Relaxed structures from a DFT study of CHCHCHCHCO adsorbed on Pt(111)

They can include metastable forms and reference structures, such as a clean host or a free molecule. Learned potentials proposed many of the starting structures, and made any amorphous part.

A slab (C5H4OPt76), relaxed in rev-vdW-DF2 with the first 38 atoms held:
86
Lattice="12.1874 0 0 -6.0937 10.5546 0 0 0 22.5" pbc="T T F"
Pt 0 0 6
Pt 4.811 0.555 6
Pt 9.622 1.111 6
Pt 2.245 1.667 6
Pt 7.056 2.222 6
Pt -0.321 2.777 6
Pt 4.49 3.333 6
Pt 9.301 3.889 6
Pt 1.924 4.444 6
Pt 6.735 5 6
Pt -0.641 5.555 6
Pt 4.169 6.111 6
Pt -3.207 6.666 6
Pt 1.604 7.222 6
Pt 6.414 7.777 6
Pt -0.962 8.333 6
Pt 3.849 8.888 6
Pt -3.528 9.444 6
Pt 1.283 9.999 6
Pt 3.207 0.37 8.283
Pt 8.018 0.926 8.283
Pt 0.641 1.481 8.283
Pt 5.452 2.037 8.283
Pt 10.263 2.592 8.283
Pt 2.886 3.148 8.283
Pt 7.697 3.703 8.283
Pt 0.321 4.259 8.283
Pt 5.132 4.814 8.283
Pt -2.245 5.37 8.283
Pt 2.566 5.925 8.283
Pt 7.377 6.481 8.283
Pt 0 7.036 8.283
Pt 4.811 7.592 8.283
Pt -2.566 8.147 8.283
Pt 2.245 8.703 8.283
Pt -5.132 9.258 8.283
Pt -0.321 9.814 8.283
Pt 4.49 10.369 8.283
Pt 1.601 0.19 10.539
Pt 11.204 1.288 10.528
Pt 1.277 2.952 10.533
Pt -1.306 4.07 10.525
Pt 0.956 5.734 10.527
Pt -1.62 6.852 10.527
Pt 3.197 7.399 10.522
Pt -4.171 7.968 10.538
Pt 5.436 9.067 10.532
Pt 6.409 0.73 10.559
Pt 3.871 1.863 10.627
Pt 8.631 2.401 10.562
Pt 6.088 3.519 10.56
Pt 3.532 4.595 10.565
Pt 8.296 5.181 10.594
Pt 5.774 6.281 10.558
Pt 0.637 8.53 10.562
Pt -1.924 9.663 10.569
Pt 2.848 10.179 10.572
Pt 12.175 0.002 12.828
Pt 9.638 1.103 12.834
Pt 2.203 1.656 12.844
Pt 7.074 2.204 12.843
Pt -0.333 2.774 12.824
Pt 9.328 3.878 12.837
Pt 1.875 4.442 12.826
Pt -0.662 5.55 12.824
Pt 4.103 6.179 12.786
Pt -3.213 6.669 12.843
Pt 1.572 7.199 12.83
Pt 6.406 7.799 12.823
Pt -0.992 8.294 12.816
Pt 3.844 8.901 12.834
Pt -3.548 9.442 12.837
Pt 4.817 0.498 12.974
Pt 4.426 3.326 12.964
Pt 6.783 5.007 12.979
Pt 1.301 9.949 13.012
C 5.555 4.513 14.478
C 6.33 2.083 14.797
C 5.713 0.712 14.87
C 5.327 3.178 14.935
C 0.667 10.186 14.914
H 5.049 5.322 15.025
H 7.241 2.227 15.406
H 4.925 0.571 15.63
H 4.553 3.035 15.704
O 1.051 9.55 15.852

A slab (C5H4OPt76), relaxed in rev-vdW-DF2 with the first 38 atoms held:
86
Lattice="12.1874 0 0 -6.0937 10.5546 0 0 0 22.5" pbc="T T F"
Pt 0 0 6
Pt 4.811 0.555 6
Pt 9.622 1.111 6
Pt 2.245 1.667 6
Pt 7.056 2.222 6
Pt -0.321 2.777 6
Pt 4.49 3.333 6
Pt 9.301 3.889 6
Pt 1.924 4.444 6
Pt 6.735 5 6
Pt -0.641 5.555 6
Pt 4.169 6.111 6
Pt -3.207 6.666 6
Pt 1.604 7.222 6
Pt 6.414 7.777 6
Pt -0.962 8.333 6
Pt 3.849 8.888 6
Pt -3.528 9.444 6
Pt 1.283 9.999 6
Pt 3.207 0.37 8.283
Pt 8.018 0.926 8.283
Pt 0.641 1.481 8.283
Pt 5.452 2.037 8.283
Pt 10.263 2.592 8.283
Pt 2.886 3.148 8.283
Pt 7.697 3.703 8.283
Pt 0.321 4.259 8.283
Pt 5.132 4.814 8.283
Pt -2.245 5.37 8.283
Pt 2.566 5.925 8.283
Pt 7.377 6.481 8.283
Pt 0 7.036 8.283
Pt 4.811 7.592 8.283
Pt -2.566 8.147 8.283
Pt 2.245 8.703 8.283
Pt -5.132 9.258 8.283
Pt -0.321 9.814 8.283
Pt 4.49 10.369 8.283
Pt 1.617 0.203 10.528
Pt 6.426 0.752 10.528
Pt 11.235 1.3 10.526
Pt 8.668 2.418 10.52
Pt 1.298 2.976 10.529
Pt -1.283 4.085 10.529
Pt 0.971 5.75 10.526
Pt 0.654 8.515 10.514
Pt -1.915 9.643 10.522
Pt 2.901 10.18 10.517
Pt 3.88 1.896 10.557
Pt 6.115 3.557 10.607
Pt 3.561 4.649 10.589
Pt 8.296 5.191 10.619
Pt 5.784 6.288 10.598
Pt -1.636 6.851 10.566
Pt 3.242 7.382 10.591
Pt -4.179 7.961 10.573
Pt 5.478 9.057 10.566
Pt 0.021 0.062 12.829
Pt 4.839 0.555 12.829
Pt 9.656 1.141 12.828
Pt 2.261 1.685 12.829
Pt 7.122 2.168 12.806
Pt -0.289 2.789 12.828
Pt 9.37 3.87 12.816
Pt 1.908 4.45 12.812
Pt -0.57 5.551 12.838
Pt 1.567 7.275 12.841
Pt -0.903 8.396 12.825
Pt 3.824 9 12.83
Pt -3.49 9.493 12.798
Pt 1.304 10.01 12.828
Pt 4.497 3.257 12.921
Pt -3.011 6.695 12.854
Pt 6.373 7.874 12.9
Pt 4.064 6.215 12.98
Pt 6.775 4.936 13.109
C 5.388 4.226 14.48
C 7.219 6.394 14.482
C 4.45 5.262 14.917
O -3.771 6.585 14.866
C 6.109 7.212 14.937
C 4.755 6.657 15.025
H 5.771 3.527 15.236
H 3.537 4.919 15.419
H 4.023 7.283 15.541
H 6.355 8.02 15.636

A slab (C5H4OPt76), relaxed in rev-vdW-DF2 with the first 38 atoms held:
86
Lattice="12.1874 0 0 -6.0937 10.5546 0 0 0 22.5" pbc="T T F"
Pt 0 0 6
Pt 4.811 0.555 6
Pt 9.622 1.111 6
Pt 2.245 1.667 6
Pt 7.056 2.222 6
Pt -0.321 2.777 6
Pt 4.49 3.333 6
Pt 9.301 3.889 6
Pt 1.924 4.444 6
Pt 6.735 5 6
Pt -0.641 5.555 6
Pt 4.169 6.111 6
Pt -3.207 6.666 6
Pt 1.604 7.222 6
Pt 6.414 7.777 6
Pt -0.962 8.333 6
Pt 3.849 8.888 6
Pt -3.528 9.444 6
Pt 1.283 9.999 6
Pt 3.207 0.37 8.283
Pt 8.018 0.926 8.283
Pt 0.641 1.481 8.283
Pt 5.452 2.037 8.283
Pt 10.263 2.592 8.283
Pt 2.886 3.148 8.283
Pt 7.697 3.703 8.283
Pt 0.321 4.259 8.283
Pt 5.132 4.814 8.283
Pt -2.245 5.37 8.283
Pt 2.566 5.925 8.283
Pt 7.377 6.481 8.283
Pt 0 7.036 8.283
Pt 4.811 7.592 8.283
Pt -2.566 8.147 8.283
Pt 2.245 8.703 8.283
Pt -5.132 9.258 8.283
Pt -0.321 9.814 8.283
Pt 4.49 10.369 8.283
Pt 11.205 1.295 10.535
Pt -1.307 4.059 10.528
Pt 8.327 5.192 10.532
Pt 0.962 5.727 10.518
Pt 5.785 6.313 10.539
Pt -1.61 6.843 10.526
Pt 3.212 7.398 10.528
Pt 0.642 8.514 10.528
Pt 5.458 9.08 10.536
Pt -1.928 9.63 10.549
Pt 2.881 10.185 10.527
Pt 1.613 0.189 10.567
Pt 6.398 0.747 10.584
Pt 3.854 1.85 10.585
Pt 8.598 2.404 10.58
Pt 1.281 2.938 10.556
Pt 6.072 3.51 10.604
Pt 3.548 4.601 10.587
Pt -4.149 8.008 10.59
Pt 12.155 0.009 12.831
Pt 9.609 1.116 12.839
Pt -0.382 2.797 12.836
Pt 9.268 3.888 12.835
Pt 1.864 4.49 12.812
Pt 6.75 5.054 12.816
Pt -0.661 5.541 12.824
Pt 4.18 6.165 12.825
Pt -3.199 6.675 12.832
Pt 1.625 7.206 12.831
Pt 6.447 7.825 12.848
Pt -0.922 8.243 12.81
Pt 3.863 8.9 12.825
Pt 1.339 9.941 12.824
Pt 4.901 0.418 12.866
Pt 2.146 1.719 12.884
Pt 7.051 2.179 13.039
Pt 4.454 3.385 12.974
Pt -3.501 9.501 13.035
C 3.655 0.098 14.432
C 2.981 1.361 14.803
C 6.277 2.036 14.893
C 3.704 2.634 14.994
C 5.099 2.967 14.967
H -2.106 9.972 15.234
H 3.072 3.416 15.429
H 2.135 1.261 15.502
H 5.373 3.906 15.465
O 6.753 1.411 15.802

A slab (C5H4OPt76), relaxed in rev-vdW-DF2 with the first 38 atoms held:
86
Lattice="12.1874 0 0 -6.0937 10.5546 0 0 0 22.5" pbc="T T F"
Pt 0 0 6
Pt 4.811 0.555 6
Pt 9.622 1.111 6
Pt 2.245 1.667 6
Pt 7.056 2.222 6
Pt -0.321 2.777 6
Pt 4.49 3.333 6
Pt 9.301 3.889 6
Pt 1.924 4.444 6
Pt 6.735 5 6
Pt -0.641 5.555 6
Pt 4.169 6.111 6
Pt -3.207 6.666 6
Pt 1.604 7.222 6
Pt 6.414 7.777 6
Pt -0.962 8.333 6
Pt 3.849 8.888 6
Pt -3.528 9.444 6
Pt 1.283 9.999 6
Pt 3.207 0.37 8.283
Pt 8.018 0.926 8.283
Pt 0.641 1.481 8.283
Pt 5.452 2.037 8.283
Pt 10.263 2.592 8.283
Pt 2.886 3.148 8.283
Pt 7.697 3.703 8.283
Pt 0.321 4.259 8.283
Pt 5.132 4.814 8.283
Pt -2.245 5.37 8.283
Pt 2.566 5.925 8.283
Pt 7.377 6.481 8.283
Pt 0 7.036 8.283
Pt 4.811 7.592 8.283
Pt -2.566 8.147 8.283
Pt 2.245 8.703 8.283
Pt -5.132 9.258 8.283
Pt -0.321 9.814 8.283
Pt 4.49 10.369 8.283
Pt 11.249 1.286 10.533
Pt 8.676 2.415 10.525
Pt 1.304 2.941 10.533
Pt 6.101 3.524 10.527
Pt -1.266 4.074 10.535
Pt 3.529 4.624 10.528
Pt 0.959 5.741 10.536
Pt 5.778 6.302 10.532
Pt 3.197 7.412 10.533
Pt 5.459 9.074 10.532
Pt 2.88 10.188 10.531
Pt 1.642 0.143 10.598
Pt 6.405 0.741 10.56
Pt 3.867 1.826 10.575
Pt 8.36 5.208 10.558
Pt -1.61 6.862 10.585
Pt -4.146 7.96 10.572
Pt 0.613 8.52 10.572
Pt -1.916 9.634 10.59
Pt 0.016 0.01 12.837
Pt 9.649 1.121 12.825
Pt 2.25 1.693 12.844
Pt 7.105 2.258 12.798
Pt -0.3 2.781 12.829
Pt 4.492 3.372 12.821
Pt 9.331 3.886 12.827
Pt 1.937 4.456 12.826
Pt 6.73 5.002 12.817
Pt -0.618 5.551 12.833
Pt 4.173 6.125 12.821
Pt 1.625 7.221 12.833
Pt 6.392 7.795 12.813
Pt 3.862 8.901 12.825
Pt 1.328 10.011 12.835
Pt -0.912 8.345 12.942
Pt 4.843 0.637 12.985
Pt -3.227 6.615 12.976
Pt -3.489 9.439 12.989
C 5.321 0.453 14.903
C -3.484 7.255 14.868
C -2.942 8.66 14.875
C -1.434 8.6 14.978
H 5.728 1.339 15.399
H -1.088 7.674 15.465
C -0.813 9.815 15.538
H -3.44 9.313 15.612
O 8.223 6.627 15.767
H -0.384 9.734 16.546

A slab (C5H4OPt76), relaxed in rev-vdW-DF2 with the first 38 atoms held:
86
Lattice="12.1874 0 0 -6.0937 10.5546 0 0 0 22.5" pbc="T T F"
Pt 0 0 6
Pt 4.811 0.555 6
Pt 9.622 1.111 6
Pt 2.245 1.667 6
Pt 7.056 2.222 6
Pt -0.321 2.777 6
Pt 4.49 3.333 6
Pt 9.301 3.889 6
Pt 1.924 4.444 6
Pt 6.735 5 6
Pt -0.641 5.555 6
Pt 4.169 6.111 6
Pt -3.207 6.666 6
Pt 1.604 7.222 6
Pt 6.414 7.777 6
Pt -0.962 8.333 6
Pt 3.849 8.888 6
Pt -3.528 9.444 6
Pt 1.283 9.999 6
Pt 3.207 0.37 8.283
Pt 8.018 0.926 8.283
Pt 0.641 1.481 8.283
Pt 5.452 2.037 8.283
Pt 10.263 2.592 8.283
Pt 2.886 3.148 8.283
Pt 7.697 3.703 8.283
Pt 0.321 4.259 8.283
Pt 5.132 4.814 8.283
Pt -2.245 5.37 8.283
Pt 2.566 5.925 8.283
Pt 7.377 6.481 8.283
Pt 0 7.036 8.283
Pt 4.811 7.592 8.283
Pt -2.566 8.147 8.283
Pt 2.245 8.703 8.283
Pt -5.132 9.258 8.283
Pt -0.321 9.814 8.283
Pt 4.49 10.369 8.283
Pt 1.597 0.17 10.548
Pt 6.419 0.725 10.517
Pt 3.855 1.848 10.52
Pt 8.667 2.378 10.525
Pt 1.293 2.952 10.533
Pt -1.272 4.049 10.524
Pt 8.339 5.168 10.538
Pt 0.97 5.727 10.528
Pt -1.61 6.836 10.525
Pt 0.639 8.503 10.531
Pt -1.931 9.611 10.519
Pt 11.239 1.259 10.559
Pt 6.111 3.526 10.554
Pt 3.552 4.66 10.575
Pt 5.781 6.318 10.609
Pt 3.222 7.414 10.584
Pt -4.212 7.944 10.602
Pt 5.454 9.052 10.605
Pt 2.905 10.14 10.581
Pt 4.821 0.543 12.822
Pt 9.605 1.132 12.824
Pt 2.272 1.658 12.825
Pt 7.056 2.153 12.831
Pt -0.319 2.762 12.833
Pt 4.478 3.279 12.818
Pt 9.339 3.854 12.82
Pt 1.892 4.404 12.832
Pt 6.803 4.884 12.833
Pt -0.642 5.517 12.826
Pt -3.149 6.637 12.825
Pt 1.515 7.186 12.818
Pt -0.969 8.31 12.835
Pt -3.449 9.443 12.807
Pt 1.222 9.99 12.836
Pt 0.035 0.035 12.902
Pt 4.096 6.039 12.919
Pt 3.726 8.896 12.973
Pt 6.488 7.776 13.127
C 5.758 6.484 14.548
C 6.076 9.299 14.484
O 6.448 5.506 14.945
C 4.38 6.725 14.949
C 4.673 9.272 14.914
C 3.863 8.094 15.024
H -5.345 9.506 15.245
H 4.298 10.171 15.417
H 2.903 8.205 15.533
H 3.946 5.999 15.647
